{"formula": "amorphous Ga-Zn-O with Ga:Zn = 5:1", "case": "Ga atom (bonded to 5 O; to 4 O without the defect; 3.65 Å from the defect) at interstitial H (charge -1; as H on metal; nearest metals Ga at 1.5 Å, Zn at 2.0 Å, Ga at 3.0 Å, Ga at 3.3 Å and Ga at 3.3 Å)", "xc": "LAK on r2SCAN geometries", "remark": "such values missed their lab check; a learned potential made the glass; usually not the lowest form at this charge; includes a lasting rearrangement of the glass", "quadrupole coupling C_Q of ⁷¹Ga [MHz]": 26.1}
{"formula": "Ga2O3 in the amorphous phase", "case": "Ga atom (bonded to 4 O at 1.85 to 1.89 Å), pristine, quenched model 5", "xc": "HSE06 on r2SCAN geometries", "remark": "such values missed their lab check; a learned potential made the glass; the sign means little, as η is near 1", "quadrupole coupling C_Q of ⁷¹Ga [MHz]": 17.9}
{"formula": "amorphous 1:2:1 indium-gallium-zinc oxide", "case": "Ga atom (neighbours O at 1.88, 1.88, 1.95, 2.02 and 2.08 Å; nearest metal Ga at 2.78 Å; 3.63 Å from the defect) at an O vacancy (charge +2; the missing O was bonded to 1 In and 3 Ga; nearest metals In at 2.0 Å, Ga at 2.3 Å, Ga at 2.3 Å, Ga at 2.6 Å and Ga at 3.4 Å)", "xc": "LAK on r2SCAN geometries", "remark": "such values missed their lab check; a learned potential made the glass; includes a lasting rearrangement of the glass", "quadrupole coupling C_Q of ⁷¹Ga [MHz]": -16.2, "field-gradient asymmetry η": 0.77}
{"formula": "amorphous Ga-Zn-O with Ga:Zn = 1:5", "case": "Ga atom (bonded to 4 O; 3.71 Å from the defect) at interstitial H (charge -1; as a hydroxyl; nearest metals Zn at 2.5 Å, Zn at 2.5 Å, Zn at 2.8 Å, Zn at 2.9 Å and Ga at 3.0 Å)", "xc": "r²SCAN", "remark": "such values missed their lab check; a learned potential made the glass; metals trap two of the electrons, and in HSE06 such forms are almost never as stable as charge +1; includes a lasting rearrangement of the glass", "quadrupole coupling C_Q of ⁷¹Ga [MHz]": -14.3, "field-gradient asymmetry η": 0.12}
{"formula": "amorphous 1:4:1 indium-gallium-zinc oxide", "case": "Ga atom (bonded to 4 O at 1.82 to 1.89 Å), pristine, quenched model 5", "xc": "r²SCAN", "remark": "such values missed their lab check; a learned potential made the glass", "quadrupole coupling C_Q of ⁷¹Ga [MHz]": -15.1, "field-gradient asymmetry η": 0.73}
{"formula": "amorphous Ga-Zn-O with Ga:Zn = 2:1", "case": "Ga atom (bonded to 4 O; 3.14 Å from the defect) at an O vacancy holding two H (charge +2; as one H on metal and a hydroxyl; the missing O was bonded to 2 Ga and 1 Zn; nearest metals Zn at 1.7 Å, Ga at 1.8 Å, Ga at 3.1 Å, Ga at 3.3 Å and Ga at 3.3 Å)", "xc": "LAK on r2SCAN geometries", "remark": "such values missed their lab check; a learned potential made the glass; includes a lasting rearrangement of the glass", "quadrupole coupling C_Q of ⁷¹Ga [MHz]": 14.2}
{"formula": "amorphous Ga-Zn-O with Ga:Zn = 1:2", "case": "Ga atom (bonded to 4 O; 3.89 Å from the defect) at interstitial H (charge +1; as a hydroxyl; nearest metals Ga at 2.3 Å, Zn at 2.4 Å, Ga at 2.4 Å, Ga at 2.6 Å and Zn at 2.7 Å)", "xc": "LAK on r2SCAN geometries", "remark": "such values missed their lab check; a learned potential made the glass", "quadrupole coupling C_Q of ⁷¹Ga [MHz]": 15.2}
{"formula": "a-InGaZnO4 (low density, 5.53 g/cc)", "case": "Ga atom (neighbours O at 1.82, 1.83 and 1.87 Å; H at 1.64 Å; nearest metal Ga at 3.11 Å; 1.64 Å from the defect) at an O vacancy holding two H (charge 0; as two H on metals; the missing O was bonded to 3 In and 1 Ga; nearest metals Ga at 1.9 Å, In at 2.3 Å, In at 2.4 Å, In at 2.8 Å and Zn at 3.3 Å)", "xc": "HSE06 on r2SCAN geometries", "remark": "such values missed their lab check; a learned potential made the glass; includes a lasting rearrangement of the glass", "quadrupole coupling C_Q of ⁷¹Ga [MHz]": -14.0, "field-gradient asymmetry η": 0.16}
{"formula": "amorphous 2:3:1 indium-gallium-zinc oxide", "case": "Ga atom (bonded to 4 O; 3.34 Å from the defect) at interstitial H (charge -1; as a hydroxyl; nearest metals In at 2.6 Å, Ga at 2.6 Å, In at 2.7 Å, Ga at 2.8 Å and In at 2.8 Å)", "xc": "HSE06 on r2SCAN geometries", "remark": "such values missed their lab check; a learned potential made the glass; metals trap two of the electrons, and in HSE06 such forms are almost never as stable as charge +1; includes a lasting rearrangement of the glass; the sign means little, as η is near 1", "quadrupole coupling C_Q of ⁷¹Ga [MHz]": -12.2}
{"formula": "amorphous In-Ga-O with In:Ga = 1:5", "case": "Ga atom (bonded to 5 O at 1.88 to 2.02 Å) (the lower in coupling of 2 such), pristine, quenched model 8", "xc": "HSE06 on r2SCAN geometries", "remark": "such values missed their lab check; a learned potential made the glass; the sign means little, as η is near 1", "quadrupole coupling C_Q of ⁷¹Ga [MHz]": -7.2}
{"formula": "amorphous In-Ga-O with In:Ga = 1:2", "case": "Ga atom (bonded to 5 O; 3.77 Å from the defect) at an O vacancy holding one H (charge -1; as H on metal; the missing O was bonded to 3 In and 1 Ga; nearest metals Ga at 1.8 Å, In at 2.2 Å, In at 2.4 Å, In at 2.7 Å and Ga at 2.8 Å)", "xc": "r²SCAN", "remark": "such values missed their lab check; a learned potential made the glass; metals trap two of the electrons, and in HSE06 such forms are almost never as stable as charge +1; includes a lasting rearrangement of the glass", "quadrupole coupling C_Q of ⁷¹Ga [MHz]": -9.8, "field-gradient asymmetry η": 0.48}
{"formula": "amorphous 1:3:6 indium-gallium-zinc oxide", "case": "Ga atom (bonded to 5 O; 3.55 Å from the defect) at interstitial H (charge -1; as H on metal; nearest metals Zn at 1.6 Å, Zn at 1.8 Å, Zn at 2.6 Å, Ga at 2.9 Å and Ga at 3.4 Å)", "xc": "LAK on r2SCAN geometries", "remark": "such values missed their lab check; a learned potential made the glass; usually not the lowest form at this charge; includes a lasting rearrangement of the glass; the sign means little, as η is near 1", "quadrupole coupling C_Q of ⁷¹Ga [MHz]": 11.3}
{"formula": "amorphous In-Ga-O with In:Ga = 3:1", "case": "Ga atom (bonded to 4 O at 1.82 to 1.87 Å), pristine, quenched model 6", "xc": "r²SCAN", "remark": "such values missed their lab check; a learned potential made the glass", "quadrupole coupling C_Q of ⁷¹Ga [MHz]": -6.0, "field-gradient asymmetry η": 0.75}
{"formula": "amorphous In-Ga oxide (In:Ga = 1:1)", "case": "Ga atom (bonded to 4 O; 3.45 Å from the defect) at an O vacancy holding one H (charge -1; as H on metal; the missing O was bonded to 2 In and 2 Ga; nearest metals Ga at 2.3 Å, In at 2.3 Å, Ga at 2.5 Å, In at 2.7 Å and Ga at 2.8 Å)", "xc": "r²SCAN", "remark": "such values missed their lab check; a learned potential made the glass; it may ionize in a larger cell; metals trap two of the electrons, and in HSE06 such forms are almost never as stable as charge +1", "quadrupole coupling C_Q of ⁷¹Ga [MHz]": 19.5, "field-gradient asymmetry η": 0.64}
{"formula": "amorphous 5:1:3 indium-gallium-zinc oxide", "case": "Ga atom (bonded to 4 O at 1.82 to 1.88 Å), pristine, quenched model 5", "xc": "HSE06 on r2SCAN geometries", "remark": "such values missed their lab check; a learned potential made the glass", "quadrupole coupling C_Q of ⁷¹Ga [MHz]": -9.6}
{"formula": "amorphous In-Ga-O with In:Ga = 2:1", "case": "Ga atom (bonded to 5 O; 3.73 Å from the defect) at interstitial H (charge -1; as a hydroxyl; nearest metals Ga at 2.5 Å, In at 2.6 Å, In at 2.7 Å, Ga at 2.8 Å and In at 3.5 Å)", "xc": "r²SCAN", "remark": "such values missed their lab check; a learned potential made the glass; it may ionize in a larger cell; metals trap two of the electrons, and in HSE06 such forms are almost never as stable as charge +1; the sign means little, as η is near 1", "quadrupole coupling C_Q of ⁷¹Ga [MHz]": -10.1, "field-gradient asymmetry η": 0.99}
{"formula": "amorphous 3:2:1 indium-gallium-zinc oxide", "case": "Ga atom (bonded to 4 O; 3.27 Å from the defect) at an O vacancy holding one H (charge +1; as H on metal; the missing O was bonded to 2 In, 1 Ga and 1 Zn; nearest metals Ga at 1.8 Å, Zn at 2.1 Å, In at 2.2 Å, In at 2.5 Å and In at 3.4 Å)", "xc": "LAK on r2SCAN geometries", "remark": "such values missed their lab check; a learned potential made the glass", "quadrupole coupling C_Q of ⁷¹Ga [MHz]": 11.2}
{"formula": "amorphous Ga-Zn-O with Ga:Zn = 1:1", "case": "Ga atom (bonded to 4 O; 3.20 Å from the defect) at an O vacancy with one H 2.8 Å away (charge -1; as H on metal; the missing O was bonded to 2 Ga and 1 Zn; the metals nearest to the vacant site are Ga at 1.5 Å, Zn at 1.9 Å, Ga at 2.1 Å, Zn at 3.3 Å and Ga at 3.4 Å)", "xc": "LAK on r2SCAN geometries", "remark": "such values missed their lab check; a learned potential made the glass; metals trap two of the electrons", "quadrupole coupling C_Q of ⁷¹Ga [MHz]": -18.2}
{"formula": "amorphous In-Ga-Zn oxide (In:Ga:Zn = 2:1:1)", "case": "Ga atom (bonded to 4 O at 1.81 to 1.91 Å), defect-free, quenched sample 8", "xc": "HSE06 on r2SCAN geometries", "remark": "such values missed their lab check; a learned potential made the glass", "quadrupole coupling C_Q of ⁷¹Ga [MHz]": -18.4}
{"formula": "amorphous 5:1:6 indium-gallium-zinc oxide", "case": "Ga atom (bonded to 5 O at 1.84 to 2.08 Å), pristine, quenched model 5", "xc": "HSE06 on r2SCAN geometries", "remark": "such values missed their lab check; a learned potential made the glass", "quadrupole coupling C_Q of ⁷¹Ga [MHz]": 12.9}